| Crystal | Space group | Theory | Remark | net magnetization [Bohr magnetons per atom] |
|---|---|---|---|---|
| PrKTe₄ | P4/nbm | r²SCAN | 4f moments left out | 0.00 |
| IrLaGeO | P4/nmm | r²SCAN | - | 0.00 |
| Nd2N | R-3m | rev-vdW-DF2 | 4f moments left out; the magnetic order is undecided | 0.23 |
| HgMgS₂ | P4̄m2 | r2SCAN+rVV10 | - | 0.00 |
| V8N | P42/mnm | r²SCAN | - | 0.00 |
| InHg₂AgSe₄ | I4̄2m | r2SCAN+rVV10 | - | 0.00 |
| AgCO₃ | C2/c | r²SCAN | the magnetic order is undecided | 0.00 |
| ZnCeGe | P6₃/mmc | r²SCAN | the magnetic order is undecided | 0.00 |
| GaPt₂Sb | Pmn2₁ | r2SCAN+rVV10 | - | 0.00 |
| MoCoSi | Pnma | PBEsol | - | 0.00 |
| Co₃Na₅F₁₂ | P1̄ | r2SCAN+U | - | 0.20 |
| Y4P3 | R-3m | optB86b-vdW | - | 0.00 |
| Y2HfO5 | Cmcm | HSE06 | - | 0.00 |
| PtLuSi | Pnma | r²SCAN | - | 0.00 |
| V₂In₂O₇ | C2/m | r2SCAN+U+rVV10 | the magnetic order is undecided | 0.18 |
| KGaTe2 | I-42d | HSE06+D3 | - | 0.00 |
| ZnBaSi | P6₃/mmc | optB86b-vdW | - | 0.00 |
| Ta₃Bi₂S₆ | P6₃/mcm | r²SCAN | - | 0.00 |
| N₂S₃O | Cc | optB86b-vdW | - | 0.00 |
| V₃Fe₂CuO₁₂ | P1̄ | r2SCAN+U | - | 0.00 |
| Ba2Ge3O8 | C2/m | r2SCANh | - | 0.00 |
| Pd₇Nb | I4/mmm | r²SCAN | - | 0.00 |
| C14 Be₂Mo | - | r2SCAN+rVV10 | - | 0.00 |
| ReGdBa₂O₆ | Fm3̄m | r²SCAN | - | 0.50 |